Computed values

hexagonal MgScCCl(10$\bar{1}$1) (P6$_3$mc, No. 186) | r²SCAN (remark: may be polar) | surface energy 1.26 J/m2
Ag4RuO5 (P4/mbm) | HSE06 | calculated band gap 0.00 eV